{"compound": "α-cristobalite SiO2(101) with 4.9 single silanols per nm²", "system": "reaction O-H* + O-SiH2(NEt2)* → (O)2SiH2* + HNEt2 (later ligand exchange; following O-H* + SiH2(NEt2)2 → O-SiH2(NEt2)* + HNEt2; the grafted Si is bonded to one O of the surface), 1.63 nm² cell", "method": "HSE06-D3(BJ)//r²SCAN+rVV10", "remark": "r2SCAN+rVV10 missed its lab check on barriers", "barrier height ΔE‡ [eV]": 0.69, "reverse barrier from an intermediate [eV]": 0.93}